{"compound": "MgSi24As28", "space_group": "C2/m", "method": "r2SCAN+rVV10", "crystal density [g/cm3]": 3.88, "formation energy with respect to competing phases [meV per atom]": 48, "cohesive energy (E_coh) [eV atom⁻¹]": 3.92}